Computed values

Compound & System & Functional & Remark & Result \\
\hline
a-HfO$_2$ (6.7 F/nm²) & Mo atom (bonded to 6 C) of intact adsorbed Mo(CO)6, coverage 0.84 per nm² & r2SCAN ΔSCF on r2SCAN+rVV10 geometries & its lab check passed, but had no case like this; one small patch, and a learned potential made the glass; the surface is metastable, as it has a lower form; its calibration, in a metal, may not carry over; less sure for a transition metal in a compound & binding energy E$_b$ of the molybdenum 3d5/2 level with respect to the vacuum level of the surface without adsorbates (calibrated to one measured line) 234.80 eV \\
bare (110)-oriented molybdenum surface & surface Mo atom (bonded to 10 Mo, and to Br of the adsorbate; level with the adsorbate-free surface's top heavy atom; one of 6 alike) beside intact adsorbed TiBr4, coverage 0.89 per nm² & PBEsol ΔSCF on r2SCAN+rVV10 geometries & its lab check passed, but had no case like this; partly dissociated, with a bond stretched by over 18%; at best metastable, as a reacted form is lower & Mo 3d5/2 core-level binding energy relative to E$_F$ (calibrated against one experimental peak) 227.68 eV; Mo 3d5/2 chemical shift referenced to the substrate's own Mo 3d5/2 line -0.21 eV \\
bare zinc-blende ZnS(110) & Mo atom (bonded to 2 O and 2 Cl, and to S of the surface) of intact adsorbed MoO2Cl2, coverage 0.82 per nm² & PBEsol ΔSCF on r2SCAN+rVV10 geometries & its lab check passed, but had no case like this; its calibration, in a metal, may not carry over; less sure, as electrons probably drifted into a level that the hole pulls down; functionals disagree widely; less sure for a transition metal in a compound & binding energy E$_b$ of the molybdenum 3d5/2 level with respect to the vacuum level of the surface without adsorbates (calibrated to one measured line) 236.83 eV \\
fluorinated ZnO(10$\bar{1}$0) (wurtzite) with F at 11.9 per nm² & Mo atom (bonded to 2 O and 2 Cl, and to O and F of the surface) of intact adsorbed MoO2Cl2, coverage 0.75 per nm² & HSE06 ΔSCF on r2SCAN+rVV10 geometries & its lab check passed, but had no case like this; the surface is metastable, as it has a lower form; partly dissociated, with a bond stretched by over 18%; its calibration, in a metal, may not carry over; at best metastable, as a reacted form is lower; a bond of the surface opens; less sure, as electrons probably drifted into a level that the hole pulls down; functionals disagree widely; less sure for a transition metal in a compound & binding energy E$_b$ of the molybdenum 3d5/2 level with respect to the vacuum level of the surface without adsorbates (calibrated to one measured line) 240.21 eV \\